RPBE on r2SCAN geometries gives Al diffusion by exchange with a vacancy in NbB2 in #191 (substitutional on the Nb site, paired with V_Nb) (remark: not checked against measurements; activation energies built on it missed their lab check) an Em in the (001) plane of 4.99 eV, an upper bound on the 3D migration barrier of 7.73 eV and a peak energy of the highest impurity–vacancy exchange step, measured from the most strongly bound impurity–vacancy pair of 1.23 eV.
optB86b-vdW on r2SCAN geometries predicts that Ru migration by the interstitial mechanism in TiSi2 in Cmcm (axes a < c < b) (remark: not checked against measurements) has a diffusion barrier along [100] of 3.20 eV, an upper bound on the migration barrier within the (010) plane of 3.30 eV, an upper bound on the 3D migration barrier of 4.25 eV and a dissolution energy of Ru at the rate-limiting saddle point (reference: bulk ruthenium) of 4.19 eV.